With rev-vdW-DF2, we obtain for CH2CHCHC* → CHCHCHC* + H* on Ir(100) (remark: not checked against measurements) an energy of reaction with all species adsorbed separately of -0.42 eV.
With RPBE//rev-vdW-DF2, we obtain for the dissociation of adsorbed SiH3SiH2SiH2 into adsorbed SiH3SiH2 and SiH2 on Ni/Si-terminated NiSi(010) (lattice parameters b < a < c) (remark: not checked against measurements; an adsorbate has partly split) an energy of reaction with all species adsorbed separately of -0.69 eV.